Calculated properties

Q: What does PBEsol ΔSCF on r2SCAN+rVV10 geometries give for a surface C atom (bonded to 3 H, and to F of the adsorbate; 1.5 Å above the adsorbate-free surface's top heavy atom) beside reacted ClF3 (split into CH3Cl (with CH3 from the slab, with no bond to the surface), CH3F (with CH3 from the slab, with no bond to the surface) and 2 × F (on Si)) on SiO₂(101) (α-cristobalite, OSiMe3: 2.4 nm⁻², OH: 2.4 nm⁻²) (0.61 nm⁻² coverage) (remark: its lab check passed, but had no case like this; one of several forms of this termination; other products may be lower)?
A: The core-level C 1s binding energy (from the vacuum level of the adsorbate-free surface, calibrated to one measured line) is 291.98 eV.

Task: estimate the ωB97M-V/SMD//B3LYP-D4 with no outer waters result for [GeCl(OH)₄]⁻ in aqueous solution (trigonal bipyramid, spin singlet).
Answer: Wiberg bond order from Ge to Cl 0.37, lowest Wiberg bond order from Ge to hydroxide 0.67 and highest Wiberg bond order from Ge to hydroxide 0.74

Task: estimate the r2SCAN+rVV10 result for SiH₃(NiPr₂) on an otherwise clean Rh(111) surface (coverage 1.01 per nm², reacted: split into SiC6H14N (on Rh) and 3 × H (on Rh), 3 Si-H bonds opened) (remark: this method missed its lab check; other products may be lower).
Answer: reactive adsorption energy from the gas (negative if exothermic) -4.83 eV

Task: estimate the dielectric-dependent range-separated hybrid r2SCAN result for SH group replacing one Se atom in a suspended 1T-PtSe₂ monolayer.
Answer: highest stable charge 1 e and lowest stable charge -1 e

Q: What does optB88-vdW//rev-vdW-DF2 give for the reaction Ru(PhEt)(chd)* → Ru(PhEt)* + chd* on Ru(0001) (PhEt: ethylbenzene, chd: 1,3-cyclohexadiene) (remark: this method puts whole depositions too far uphill)?
A: The reaction energy (each species adsorbed separately) is -2.26 eV.

Q: What does RPBE on r2SCAN geometries give for the Si monovacancy at the (110) SF in molybdenum disilicide (#139) (displacement vector 1/4[11̄1]) (remark: not checked against measurements)?
A: The segregation energy (on the site nearest the fault plane, negative if bound) is -0.608 eV.

Task: estimate the PBE0-D3(BJ)//ωB97X-D3(BJ) result for gaseous SiCl3(dmp) (name: trichloro(3-dimethylaminopropyl)silane) (remark: not checked against measurements).
Answer: vertical ionization energy 8.42 eV, adiabatic ionization energy 7.54 eV, adiabatic electron affinity 0.41 eV and anion vertical detachment energy 2.26 eV

Q: What does BEEF-vdW on rev-vdW-DF2 geometries give for an ordered monolayer of the silanetriol C6H8O3Si (O-H* + R-Si(OH)3 → O-Si(OH)2R* + H2O, R = phenyl) on hydroxylated (0001) surface of α-Al₂O₃ with a bridging OH coverage of 15.3 per nm² (remark: this kind of calculation missed its lab check; the silanes aren't cross-linked)?
A: The packing density with the lowest energy per molecule (out of 3.41 and 5.11) is 3.41 molecules/nm².

Q: What does ωB97M-V/SMD//B3LYP-D4 with no outer waters give for the TiO(C₂O₄)(OH)₂²⁻ ion in water solution (distorted square pyramidal, singlet, ligand bound by 2 carboxyl O; ligand, in any protonation state: oxalate)?
A: The HOMO energy is -9.718 eV, the LUMO energy (may be a diffuse state) is 0.896 eV, the continuum solvation energy is -813.4 kJ/mol and the dipole moment (about the center of mass) is 3.66 D.

Task: estimate the ωB97M-V/SMD//B3LYP-D4 result for the aqueous oxidation of the Si-H bond of Si(OSiH3)3-H (a cluster model of silicon's native oxide) by peracetic acid (3 additional explicit water molecules, 1 M etchant, stepwise oxidation) (remark: this method missed its lab check).
Answer: gas-phase electronic part of the Gibbs energy barrier at 25 °C 51.0 kJ/mol, continuum solvation part of the Gibbs energy barrier at 25 °C -11.7 kJ/mol, zero-point part of the Gibbs energy barrier at 25 °C 6.1 kJ/mol, thermal enthalpy part of the Gibbs energy barrier at 25 °C -5.2 kJ/mol and entropic (-TΔS) part of the Gibbs energy barrier at 25 °C 71.2 kJ/mol

Task: estimate the rev-vdW-DF2 with spin-orbit coupling result for an antiparallel-stacked SnSe₂ bilayer in the AbC AcB configuration (compressive normal stress of 2 GPa across the layers, letters run bottom to top, capital letters denote anions) (remark: not checked against measurements).
Answer: valence band maximum relative to the vacuum above (at 0.39 of the way from Γ to K) -5.989 eV, share of the valence band maximum on layer 1 from the bottom 51 %, share of the valence band maximum on layer 2 from the bottom 49 %, conduction band minimum relative to the vacuum above (at M) -5.490 eV, share of the conduction band minimum on layer 1 from the bottom 32 % and share of the conduction band minimum on layer 2 from the bottom 68 %

Task: estimate the optB86b-vdW result for a 5-layer stack of GaSe in AbbA BccB AbbA BccB AbbA stacking (site letters run upward through the stack, cations lowercase and anions uppercase) (remark: not checked against measurements).
Answer: spacing between the facing atomic planes of layers 1 and 2 (from the bottom) 3.216 Å, spacing between the facing atomic planes of layers 2 and 3 (from the bottom) 3.210 Å, spacing between the facing atomic planes of layers 3 and 4 (from the bottom) 3.210 Å and spacing between the facing atomic planes of layers 4 and 5 (from the bottom) 3.216 Å

Task: estimate the r2SCAN+rVV10 result for the added Co atom (originally bonded to 4 Cl) carrying 1 acac (the surface has 1 Cl fewer) on CoCl2(10-14) with one added CoCl2 unit (1.49 nm² cell).
Answer: Bader charge of the Co atom 1.27 e, total Bader charge of the ligands -0.62 e, outward displacement of the Co atom 0.63 Å, length of the Co atom's shortest bond to the surface 2.22 Å and number of the Co atom's remaining bonds to the surface 2

Q: What does detailed balance with unit sticking on r2SCAN+rVV10//rev-vdW-DF2 give for Mo(C6H6)(CO)3 adsorbed on Mo(110) (remark: the same calculation in rev-vdW-DF2 missed its lab check on binding energies)?
A: The log10 of the desorption rate constant in s⁻¹ (200 °C) is -42.2, the log10 of the desorption rate constant in s⁻¹ (300 °C) is -31.3 and the log10 of the desorption rate constant in s⁻¹ (400 °C) is -23.6.

Q: What does r2SCAN+rVV10 give for cubic zinc-blende Al₀.₈₃Sc₀.₁₇N with 16.7% of the cations substituted by Ga (zero external stress, random alloy modelled by one Al₃₂Sc₈Ga₈N₄₈ SQS)?
A: The effective coordination number of Al is 4.0, the mean bond length of Al is 1.901 Å, the effective coordination number of Sc is 4.0, the mean bond length of Sc is 2.060 Å, the effective coordination number of Ga is 4.0 and the mean bond length of Ga is 1.954 Å.

Q: What does HISS give for an As DB (backed by 2 Ga) near the Al₂O₃/GaAs(001) interface (As-terminated GaAs) (0.7 Å beneath the top (001) surface of GaAs, As-terminated, in contact with Al₂O₃, interface 1) (remark: one site in one model; shallow levels aren't counted)?
A: The stable charge with the Fermi level at the VBM of GaAs is 1 e and the stable charge with the Fermi level at the CBM of GaAs is -1 e.

Q: What does GGA-PBEsol give for wz-Al₀.₆₇Sc₀.₃₃N with a cation-site B concentration of 16.7% ((0001) layer biaxially strained by +2%, one Al₂₄Sc₁₆B₈N₄₈ quasirandom cell, no configurational averaging) (remark: not checked against measurements)?
A: The lattice constant a is 3.287 Å and the lattice constant c is 4.714 Å.

Task: estimate the r2SCAN-D4/SMD//B3LYP-D4 result for the aqueous cleavage of the Si-O bond of Si(OH)2-O in the ring Si(OH)2O(SiH2O)4 (a cluster model of SiO2) by water (helped by H3PO4) (3 additional explicit water molecules, 1 M etchant, associative pathway, not the lowest path found) (remark: this method missed its lab check).
Answer: Gibbs energy barrier at 25 °C (largest rise from the reactants or any minimum reached first) 76.5 kJ/mol

Task: estimate the optB88-vdW//rev-vdW-DF2 result for the reaction SiH2OC(CH3)(CHC(CH3)(O))* → SiHOC(CH3)(CHC(CH3)(O))* + H* on Ni/Si-terminated NiSi(010) (axes b < a < c) (remark: not checked against measurements).
Answer: reaction energy (each species adsorbed separately) -0.10 eV

Task: estimate the ωB97M-V/SMD//B3LYP-D4 result for the first transition state in the aqueous cleavage of the Ga-O bond of GaF2(H2O)-OGa(OH)2(H2O) (a cluster model of Ga2O3) by F⁻ (3 further explicit waters, etchant at 1 mol/L, a path on which the metal first binds the new group; at this point: Ga-F forms).
Answer: Ga-O Wiberg bond order (bond to the leaving group) 0.49, intrinsic atomic orbital charge on the central Ga 1.43 e, intrinsic atomic orbital charge on the leaving O -0.84 e and Ga-F Wiberg bond order (forming bond) 0.14

Task: estimate the scalar-relativistic PBE0 result for a neutral Se atom interacting with a neutral Kr atom in vacuum (lowest-energy electronic solution found, head-on encounter, energy as ECM) (remark: not checked against measurements).
Answer: distance of closest approach (at 1 eV) 2.444 Å, distance of closest approach (at 3 eV) 1.974 Å, distance of closest approach (at 10 eV) 1.677 Å, distance of closest approach (at 30 eV) 1.412 Å, distance of closest approach (at 100 eV) 1.113 Å and distance of closest approach (at 300 eV) 0.846 Å

Q: What does scalar-relativistic CCSD(T) give for a neutral Mg atom interacting with a neutral Ru atom in vacuum (lowest electronic state found, relative to the separated-atom limit) (remark: not checked against measurements; less sure, as one determinant describes the pair poorly)?
A: The interaction energy (0.6 Å apart) is 574.2 eV and the interaction energy (2 Å apart) is 0.498 eV.

Q: What does PBE0-D3(BJ)//ωB97X-D3(BJ) give for the gas-phase ion-pair formation e⁻ + InMe(O2CH) → In(O2CH)⁺ + CH3⁻ + e⁻ (remark: not checked against measurements)?
A: The thermochemical threshold energy at 0 K is 9.81 eV.

Q: What does ωB97M-V//ωB97X-D3(BJ) give for the gas-phase dissociation BH(OtBu)⁻ → BH⁻ + OtBu (remark: not checked against measurements)?
A: The dissociation energy at 0 K is 5.04 eV.

Task: estimate the RPBE ΔSCF on r2SCAN+rVV10 geometries result for a surface Ti atom (bonded to 5 N, and to F of the adsorbate; 0.1 Å above the adsorbate-free surface's top heavy atom) beside adsorbed atomic F on pristine TiN(100) (0.86 nm⁻² coverage) (remark: its lab check passed, but had no case like this).
Answer: core-level Ti 2p3/2 binding-energy shift (relative to the substrate's own line) 0.79 eV

Task: estimate the CCSD(T)//ωB97X-D3(BJ) result for the splitting of a free GeOBr molecule into neutral GeBr and O fragments (remark: not checked against measurements).
Answer: bond dissociation energy at 0 K 4.11 eV

Task: estimate the HISS result for interstitial H next to interstitial N in monoclinic HfO2 (P21/c) (net spin 1 μB at charge +1 and 0 μB at charge 0, in a metastable form at charge 0) (remark: one charge is never the lowest (negative U); the host also self-traps holes; such barriers missed their lab check, and real ones can be far lower).
Answer: classical capture barrier from the configuration-coordinate curves (hole capture at charge 0) 0.28 eV and Marcus capture barrier (hole capture at charge 0) 0.20 eV

Task: estimate the vdW-DF2 result for Hf(MeCp)2Me(OMe) adsorbed on bare W(110) (coverage 0.67 per nm², reacted: split into HfC13H17O (on W) and CH3 (on W), 1 Hf-C bond opened) (remark: the same calculation in r2SCAN+rVV10 missed its lab check; other products may be lower).
Answer: reactive adsorption energy from the gas (negative if exothermic) -0.99 eV

Q: What does RPBE//rev-vdW-DF2 give for the reaction Co(acac)3* → Co(acac)2* + acac* on Si-terminated CoSi2(111) (acac: acetylacetonate) (remark: DFT didn't follow the whole path)?
A: The energy of the transition state relative to the gas-phase reactant is 1.59 eV.

Task: estimate the RPBE//rev-vdW-DF2 result for the reaction 19 Mo(s) + MoH2Cp2(g) → 10 Mo2C(s) + 6 H2(g) (remark: this method missed its lab check, putting depositions too far uphill).
Answer: electronic reaction energy -4.25 eV, reaction free energy with each gas at 1 bar (200 °C) -8.32 eV, reaction free energy with each gas at 1 bar (300 °C) -8.88 eV and reaction free energy with each gas at 1 bar (400 °C) -9.47 eV

Task: estimate the HSE result for polar orthorhombic (Pca21) Hf0.5Zr0.5O2 with Gd on 12.5% of the cation sites and Nb on 12.5% of the cation sites (stress-free, one quasi-random Hf12Zr12Gd4Nb4O64 cell) (remark: not checked against measurements).
Answer: lattice constant a 5.297 Å, lattice constant b 5.078 Å and lattice constant c 5.108 Å

Task: estimate the GGA-PBEsol result for the band of the rock of CH3 bonded to Si (the highest in wavenumber of 3 such; one mode per cell) at the reacting site after the step SiMe3(NMe2) → SiMe3* + NMe2* on bare AlN(10-10) (0.9 nm² supercell) (remark: not checked against measurements; the product may have lower forms; rough, from few k-points).
Answer: infrared intensity (per cell, summed over both in-plane directions) 26 km/mol